DFT results

We ran PBE on the (100) surface of LaIrSi3 [I4mm] (8.6 Å film) and found that its mean distance to the nearest neighbour is 2.532 Å, its distance between the film's outermost nuclei is 6.499 Å and its shortest distance between two atoms is 2.318 Å.
When the Ag3P7Sn (010) surface [P21/m] (16.5 Å thick) is calculated with PBEsol, the mean distance to the nearest neighbour is 2.281 Å, the distance between the film's outermost nuclei is 15.23 Å and the shortest distance between two atoms is 2.043 Å.
We ran PBEsol on the (100) surface of TaGa3 [I4/mmm] (5.7 Å film) and found that its mean distance to the nearest neighbour is 2.692 Å, its distance between the film's outermost nuclei is 3.920 Å and its shortest distance between two atoms is 2.585 Å.
When the (100) surface of Zn2Al5 [C2/m] (4.7 Å film) is calculated with PBE, the mean distance to the nearest neighbour is 2.706 Å, the distance between the film's outermost nuclei is 3.527 Å and the shortest distance between two atoms is 2.666 Å.